Computed values

Calculations on Cr2SnTe5 (P3m1, trigonal) with r2SCAN+rVV10 yield a density of 6.40 g/cm3, an E_compound − E_competing phases of 53 meV/atom, an E_coh of 3.24 eV per atom and a density of states at the Fermi level of 0.32 per eV per atom.

Calculations on RhZn3Sb3 (P-3, trigonal) (spin-unpolarized) with r2SCAN+rVV10 yield a density of 7.18 g/cm3, an E_coh of 2.77 eV per atom and a density of states at the Fermi level of 0.352 per eV per atom.

With r²SCAN, we obtain for FeCoAl3 (P4mm, tetragonal) a density of 5.27 g/cm3, an E_coh of 4.35 eV per atom and a density of states at the Fermi level of 0.313 per eV per atom.

With r2SCAN+rVV10, we obtain for TbInZrS5 (C2/m, monoclinic) a density of 4.96 g/cm3 and an E_compound − E_competing phases of 55 meV/atom.

With r2SCAN+rVV10, we obtain for Be3SbP4 (P21/m, monoclinic) a density of 3.26 g/cm3 and an E_coh of 3.86 eV per atom.

With r²SCAN, we obtain for LaYMo2N6 (C2/c) a density of 5.15 g/cm3 and an E_coh of 5.87 eV per atom.

Calculations on CsBi2VO6 (Cc, monoclinic) with r2SCAN+rVV10 yield a density of 6.60 g/cm3, an E_compound − E_competing phases of 24 meV/atom and an E_coh of 4.75 eV per atom.

With r2SCAN+rVV10, we obtain for CuNbCO5 (P21/c, monoclinic) a density of 4.85 g/cm3 and an E_coh of 5.93 eV per atom.

With r²SCAN, we obtain for VWSi2 (P4/nmm, tetragonal) a density of 8.98 g/cm3, an E_compound − E_competing phases of 156 meV/atom, an E_coh of 5.77 eV per atom and a density of states at the Fermi level of 0.40 per eV per atom.

With r²SCAN, we obtain for V2Cr3Si (P-1) a density of 6.32 g/cm3, an E_compound − E_competing phases of 81 meV/atom, an E_coh of 4.29 eV per atom and a density of states at the Fermi level of 0.47 per eV per atom.

Calculations on Na4SrLa3Ta2V6O24 (P1, triclinic) with r²SCAN yield a density of 5.96 g/cm3, an E_compound − E_competing phases of 12 meV/atom, an E_coh of 6.23 eV per atom and a density of states at the Fermi level of 0.05 per eV per atom.

Calculations on LiMgSc5V2N8 (P3m1) with r²SCAN yield a density of 4.30 g/cm3, an E_compound − E_competing phases of 108 meV/atom, an E_coh of 5.82 eV per atom and a density of states at the Fermi level of 0.10 per eV per atom.